Computed values

Compound; Case; Theory; Remark; E_seg,min (from a bulk Mo substitutional site, negative if bound) [eV]
Ru impurity at the Σ9 (114)[1-10] symmetric tilt grain boundary in body-centered cubic Mo; one segregated atom for every 0.84 nm² of boundary; RPBE; the same calculation in r2SCAN missed its lab check; -1.06